{"formula": "BCa3Ir2", "sg": "C2/c, monoclinic", "xc": "DFT (r2SCAN)", "lattice parameter a [Å]": 9.291, "b [Å]": 8.399, "cell length c [Å]": 6.920}
{"formula": "FeGaMn2", "sg": "Fm-3m, cubic", "case": "(110) face, 6.1 Å film", "xc": "SOGGA", "D(E) averaged from about 0.2 eV below to about 0.2 eV above EF [states/eV per atom]": 1.062, "spin polarization P close to the Fermi level [%]": 9.71, "maximum local spin moment [μB]": 3.253}
{"formula": "SiTaZr", "sg": "I4/mmm, tetragonal", "case": "(001) face, 21.9 Å film", "xc": "GAM", "vacuum work function [eV]": 2.98}
{"formula": "LaScNi10", "sg": "Pmmm", "case": "neutral Ni vacancy (site 5 of 5), 24-atom cell, from the pure elements", "xc": "PET-OMat-S (machine-learned potential)", "E_f [eV]": 1.61}
{"formula": "AlCu2GaSc4", "sg": "R-3m, rhombohedral", "case": "Si atom occupying an Al lattice site, 1 in 4", "xc": "DFT (r2SCAN)", "lattice parameter a [Å]": 4.670, "cell length c [Å]": 22.90, "average bond length at the dopant site (14 nearest neighbors) [Å]": 3.061, "relative change in mean atomic volume [%]": -0.886}
{"formula": "CdPb4Te5", "sg": "C2/m, monoclinic", "case": "(100) face, 15.4 Å film", "xc": "hybrid DFT (HSE06)", "electron affinity [eV]": 3.80}
{"formula": "Ga2Al10SiAs5Sb6", "sg": "Cm", "case": "close pair", "xc": "hybrid DFT (HSE06)", "calculated max. energy gap near EF [eV]": 0.870, "calculated ε(lowest unoccupied) − ε(highest occupied) [eV]": 0.000}
{"formula": "NbO4Ti", "case": "(110) film, about 7 Å thick ({100} on the underlying tetragonal axes), with Se for the outermost O", "xc": "DFT (PBEsol)", "mean nearest-neighbor separation [Å]": 2.019, "z_max − z_min of the atomic positions [Å]": 8.362, "minimum distance d_min from a substitution site to any atom in the rest of the slab [Å]": 2.423}
{"formula": "GeRh6Sn2Ti3", "sg": "Immm, orthorhombic", "xc": "DFT (r2SCAN)", "D(E) averaged from about 0.4 eV below to about 0.4 eV above EF [states/eV per atom]": 0.487, "Hill shear modulus [GPa]": 75.50, "VRH Young's modulus [GPa]": 201.7, "enthalpy of mixing ΔH_mix from the I4/mmm end members TiRh2Sn and TiRh2Ge [meV/atom]": 1.571, "VRH Poisson's ratio": 0.336, "longitudinal sound velocity vl (polycrystalline) [km/s]": 5.565}
{"formula": "NbW2MoTe8", "sg": "P3m1", "case": "neutral Nb-on-Te antisite (site 4 of 8), 36-atom cell, from the pure elements", "xc": "DFT (r2SCAN)", "remark": "doubtful: it includes the strain energy of another functional's geometry", "E_f [eV]": 2.90}
{"formula": "BaCaSn", "sg": "Pnma, orthorhombic", "case": "(001) face, 19.1 Å film", "xc": "DFT (PBEsol)", "valence band maximum below the vacuum level [eV]": 2.46}
{"formula": "Ta2Sn", "sg": "I4/mmm", "case": "Ti substituting for Ta, 1 in 18", "xc": "hybrid DFT (HSE06)", "remark": "doubtful: it includes the strain energy of another functional's geometry", "energy of substitution [eV]": -0.48}